Compound; Symmetry; System; Method; Remark; Magnetization M [μB/atom]
Co1 Ni2 Pt2; #44; -; DFT-r2SCAN; -; 0.84
Co3Cu; I4/mmm; (100) surface, 7.0 Å film; DFT-PBEsol; -; 1.28
Ni3 Pd2(001) slab; #12; 10.9 Å film; DFT-r2SCAN; -; 0.62
Gd1 Sc1 Si2; #38; -; DFT-r2SCAN; -; 1.86
CoS2; Pa-3; (001) surface, 10.8 Å film; DFT-PBEsol; -; 0.00
LiCrPBr; P3m1; (11-20) surface, 5.3 Å film; DFT-PBEsol; -; 0.75
Fe2 O3(10-11) slab; #167; 5.8 Å film; DFT-r2SCAN; -; 1.33
Fe1 Mn1 Ni1 Pd1(110) slab; #25; 8.5 Å film; DFT-PBEsol; -; 1.94
As1 Li1 Mn1(100) slab; #129; 9.6 Å film; DFT-PBEsol; not the ground state; 0.73
B1 Fe1 Ni1(010) slab; #46; 10.0 Å film; DFT-PBEsol; -; 0.78
FeNiPt2; P4/mmm; -; DFT-r2SCAN; -; 1.27
Fe2 Pd1 Pt1(110) slab; #47; 4.3 Å film; DFT-PBE; -; 1.72
Al1 Co2 Cu1; -; (001)-oriented film, about 8 Å thick (on the ordered crystal's own axes), with Zn for the outermost Al; DFT-r2SCAN; -; 0.79
Ga3 O6 Ti1; #146; -; DFT-r2SCAN; -; 0.10
Cu3 Ni1(11-20) slab; #166; 5.0 Å film; DFT-PBE; -; 0.11
Br4 Co1 Ni1; #12; isolated sheet, 2 layers; DFT (LDA); -; 0.78